Compound  Symmetry  Method  Mean distance from the Cd site to its 3 nearest neighbours [Å]
SnCdGe₂N₄  No. 8  r²SCAN  2.359